Calculations on a Zn atom (bonded to 4 O; 1.87 Å from the defect) at an O vacancy (charge +2; the missing O was bonded to 1 In, 1 Ga and 2 Zn; nearest metals Zn at 1.9 Å, Ga at 2.0 Å, Zn at 2.4 Å, In at 2.5 Å and Ga at 3.2 Å) in InGaZnO$_{4}$ (amorphous) with r2SCAN (remark: not checked against measurements; a learned potential made the glass; without the cell's charged background, about 0.2 eV higher per unit of positive charge; with the core hole its sign may differ) yield an initial-state Zn 1s core-level binding energy shift relative to the Zn average in the defect-free film of -0.17 eV and an initial-state Zn 1s core-level binding energy shift relative to the same atom in the defect-free structure of 0.24 eV.
With optB88-vdW on rev-vdW-DF2 geometries, we obtain for an ordered monolayer of the carboxylic acid C12H25NO2 (R-COOH → RCOO* + H*, R = 11-aminoundecyl, H* on a surface anion) on pristine GaN(10$\bar{1}$0) (molecules packed at 4.06 per nm², 2 to a cell) (remark: this kind of calculation missed its lab check; such changes were mostly too negative) a ΔWF upon coating (vacuum-level offset, band bending not included) of -0.83 eV.
Calculations on wurtzite-phase Al$_{0.75}$Sc$_{0.25}$N in which 4.17% of the anions are replaced by carbon and 4.17% by oxygen (fully relaxed, one Al$_{36}$Sc$_{12}$C$_{2}$N$_{44}$O$_{2}$ SQS, uniform switching through the layered hexagonal (P6_3/mmc) structure) with LDA (remark: not checked against measurements) yield a barrier height for polarization switching of 76.1 meV per formula unit, an energy difference between the reversed and initial states at fixed dopant positions of 3.6 meV per formula unit and a switched charge density along c divided by two (P$_{s}$) of 108.7 μC/cm².
Calculations on the gas-phase protolysis RhH(CO)4 + PH3 → Rh(PH2)(CO)4 + H2 with PBE0-D3(BJ)//ωB97X-D3(BJ) (remark: the same calculation in ωB97M-V missed its lab check on transition metals' reaction enthalpies) yield an enthalpy change from reactants to products at 298 K of 1.7 kJ mol⁻¹.
Calculations on the gas-phase reaction ReCp(CO)2(NCMe) → ReCp(CO)2 + MeCN (NCMe: acetonitrile) with a collision-limit estimate on ωB97M(2)//PBE0-D3(BJ) (remark: not checked against measurements) yield a log10 of an upper bound on the high-pressure rate constant in s⁻¹ at 200 °C of -2.1 and a log10 of an upper bound on the high-pressure rate constant in s⁻¹ at 300 °C of 1.4.
With harmonic transition-state theory on RPBE//rev-vdW-DF2, we obtain for the elementary step CH$_{3}$CH(CH$_{3}$)OH* → CH$_{3}$CH(CH$_{3}$)O* + H* on the Ru(0001) surface precovered by 1.9 chd nm⁻² (1.59 nm² cell, chd: 1,3-cyclohexadiene) (remark: may be too fast, as any rise to the separated fragments isn't counted; the reactant is unbound in this method, so this means little) a 200 °C forward rate constant, log10(k/s⁻¹) of 7.6, a 300 °C forward rate constant, log10(k/s⁻¹) of 8.5 and a 400 °C forward rate constant, log10(k/s⁻¹) of 9.1.
Calculations on a V_O–F complex near the SiO$_{2}$/polar GaN interface (1.2 Å deep in a-SiO$_{2}$ on Ga-face GaN (0001), interface 1) with HSE06 (remark: one site in one model; a metastable level; this method missed its lab check) yield a thermodynamic charge transition level ε(+1/0) referenced to the GaN valence band maximum of 3.10 eV.
Calculations on one Ne atom on freestanding graphene bearing a divacancy whose 4 pore-rim carbon atoms have been exchanged for O (at the transition state for permeation) with r2SCAN+rVV10 yield a mean in-plane outward displacement of the nearest O atoms from the guest (pore widening) of 0.13 Å.
Calculations on Ni on B's site in BN (space group F-43m) (charge -1, spin 1, about Cs symmetry, nucleus: B with 4 N at 1.49 to 1.59 Å, 2.56 Å from the atom with the most spin) with HSE06 (remark: in a test radical the isotropic part was over 25% off the all-electron value) yield an isotropic ¹¹B hyperfine coupling constant of 3.91 MHz and an axial part b of the boron-11 hyperfine tensor (where A∥ = a + 2b) of 1.31 MHz.
Calculations on single hydrogen atom at an oxygen vacancy site in amorphous In-Si-Zn oxide, cation ratio In:Si:Zn = 3:1:2 (defect charge -1, H bridging Si and In at 1.50 and 2.31 Å respectively, H to nearest O 2.47 Å) with r2SCAN (remark: a learned potential made the glass; this method's wavenumbers just missed their lab check) yield a highest harmonic vibrational frequency of H of 2102 cm^-1 and a q$_{Bader}$(H) of -0.74 e.
With r2SCAN+rVV10 with HSE06 band edges, we obtain for a Ta$_{\mathrm{Ge}}$ center in Ge$_{4}$Se$_{3}$S (space group P$\bar{1}$) (ordered-alloy host, defect on the 2i Wyckoff position with 1 S and 2 Se neighbours (mean distance 2.53 Å), growth extreme that favours the defect, μ_Ta − μ_Ta(elemental) = -2.44 eV, μ_Ge − μ_Ge(elemental) = 0 eV) (remark: the defect may not keep this charge in a larger cell; not checked against measurements) a formation energy E$_{f}$ of the defect with charge -3 for a Fermi level at the top of the valence band of 7.02 eV.
With harmonic transition-state theory on r2SCAN+rVV10//rev-vdW-DF2, we obtain for CO loss from Ir(CH$_{2}$CHCH$_{2}$)(CO)$_{3}$* to give Ir(CH$_{2}$CHCH$_{2}$)(CO)$_{2}$* and CO* on Ir(211) with a pre-existing adlayer of 7.7 CO per nm² (1.82 nm² surface supercell) (remark: the same calculation in rev-vdW-DF2 missed its lab check on clean surfaces' barriers; may be too fast, as any rise to the separated fragments isn't counted) a log10 of the reactive uptake coefficient at 300 °C, excluding site blocking by the layer of 0.0.
With rev-vdW-DF2//r2SCAN+rVV10, we obtain for the removal of one surface atom as Nb(g) on initially unpassivated niobium (110) surface with bromine adsorbed to an areal density of 9.8 atoms/nm² (surface unit cell of 0.92 nm²) (remark: not checked against measurements; an upper bound) a removal energy at the easiest site found, with any ligands taken from the surface of 6.99 eV.
Calculations on a Zn atom (bonded to 5 O; 3.37 Å from the defect) at an O vacancy holding one H (charge -1; as H on metal; the missing O was bonded to 3 In and 1 Zn; nearest metals In at 1.6 Å, In at 2.0 Å, Zn at 2.3 Å, In at 2.7 Å and In at 3.6 Å) in amorphous In-Zn mixed oxide with a molar In-to-Zn ratio of 1:3 with LAK on r2SCAN geometries (remark: such values missed their lab check; a learned potential made the glass; it may ionize in a larger cell; metals trap two of the electrons, and in HSE06 such forms are almost never as stable as charge +1) yield a zinc-67 quadrupolar coupling C_Q of 22.6 MHz.
With PBEsol, we obtain for cation-codoped polar orthorhombic HfO$_{2}$ containing Sr (6.25% of cation sites) and Nb (12.5% of cation sites) (fully relaxed Hf$_{26}$Nb$_{4}$Sr$_{2}$O$_{64}$ supercell, one special quasi-random structure) an average clamped static dielectric constant of 26.6, a static dielectric tensor component ε$_{11}$ at fixed strain, with 1 along the long axis a of 22.6, a static dielectric tensor component ε$_{22}$ at constant strain of 30.8 and a static dielectric constant parallel to the polarization axis c at constant strain of 26.4.
Calculations on one In atom on free-standing pristine monolayer 1H-WSe2, at 2% biaxial tension (at the transition state for passing through) with r2SCAN+rVV10 yield a sheet deformation energy of 6.16 eV.
Calculations on a Zr atom (bonded to 7 O at 1.99 to 2.62 Å; 3.3 Å from the defect's centre; 1.5 Å into the orthorhombic Hf0.5Zr0.5O2 from the interface) at an O vacancy with added N (charge +5; 1.0 Å into the amorphous SiO2 from the interface) in a stack of Hf$_{0.5}$Zr$_{0.5}$O$_{2}$ (orthorhombic, (100) orientation) on SiO$_{2}$ (amorphous) with HSE06 ΔSCF (remark: atoms' shifts narrowly missed their lab check; one small model of the interface; the alloy is an ordered stand-in; includes a wider rearrangement of the stack; atoms move off their sites; the passivant doesn't stay bonded at the defect) yield a Zr 3d core-level binding-energy shift relative to the mean line inside the defect-free orthorhombic Hf$_{0.5}$Zr$_{0.5}$O$_{2}$ of 1.52 eV.
Calculations on (Al_MoV_S) pair in suspended monolayer 2H-MoS$_{2}$ with rev-vdW-DF2 (remark: such values missed their lab check) yield a (2−/−) level relative to the valence band maximum of 2.15 eV, a (2−/−) level's depth below the conduction band minimum of -0.42 eV and a vacuum-aligned ε(-1/-2) of -4.01 eV.
With HSE06, we obtain for a V$_{\mathrm{Ti}}$ center in anatase (TiO$_{2}$) (net spin moment: 0 μB for charge -2, 1 μB for charge -3, metastable defect configuration for charge -2) (remark: one charge is never the lowest (negative U); a lower electronic state was found; one vibration describes it poorly; the host also self-traps holes; from an extrapolated curve; such barriers missed their lab check, and real ones can be far lower) a Marcus activation energy for hole capture by the defect in charge state -3 of 0.22 eV.
Calculations on interstitial H in amorphous In-W oxide (In:W = 14:1) (156-atom sample no. 3) with r2SCAN (remark: a learned potential made the glass; the activation energy is too high, to judge by measurements on In-Ga-Zn oxides) yield a percolation threshold energy for long-range hopping above the most stable site, charge state +1 of 1.32 eV.
With HSE06 ΔSCF on r2SCAN+rVV10 geometries, we obtain for a C atom (bonded to 2 H and O, and to O of the surface) of intact adsorbed HCHO on a-HfO$_{2}$ with OH coverage of 6.7 nm⁻² (θ = 0.84 nm⁻²) (remark: its lab check passed, but had no case like this; one small patch, and a learned potential made the glass; at best metastable, as a reacted form is lower; a bond of the surface opens) a C 1s BE (vs. E$_{vac}$ of the adsorbate-free surface, one-point calibration to experiment) of 293.21 eV.
Calculations on InGaZnO4 (R3m) with Ti on 4% of the In sites (4.9×10²⁰ cm⁻³) (crystal with Ga and Zn in separate layers, periodic array of neutral dopants, at the undoped r2SCAN lattice, no spin-orbit coupling) with TASK on r2SCAN geometries (remark: not checked against measurements; dopant states pin the Fermi level, so the carrier count is an estimate) yield a mean energy of the third-lowest Ti d level in the conduction band (above the valence band edge) of 5.50 eV, a bottom of the third-lowest Ti d level in the conduction band (above the valence band edge) of 5.33 eV, a top of the third-lowest Ti d level in the conduction band (above the valence band edge) of 5.66 eV, a filling of the third-lowest Ti d level in the conduction band of 0.0 % and a share on Ti of the third-lowest Ti d level in the conduction band of 47 %.
Calculations on an unsupported Ø 0.66 nm nanowire with [2$\bar{1}$$\bar{1}$0] axial orientation, made of Ni$_{2}$Al$_{3}$ (space group P$\bar{3}$m1) (10 atoms per unit cell, composition Al$_{6}$Ni$_{4}$) with PBEsol on rescaled r2SCAN geometries yield a Fermi-level DOS per atom of 0.703 states/(eV atom).
With r2SCAN+rVV10, we obtain for polar orthorhombic (Pca21) HfO$_{2}$ with Ca on 6.25% of the cation sites and compensating vacancies on 3.12% of the O sites (uniform cation-plane-crossing switching path through Pbcm (oxygen crosses), (001) film, ε$_{biax}$ = 0%, one quasirandom Hf$_{30}$Ca$_{2}$O$_{62}$ cell) a cell volume per cation at the saddle point of 32.89 Å³ and a calculated E$_{g}$ (at the transition state) of 3.89 eV.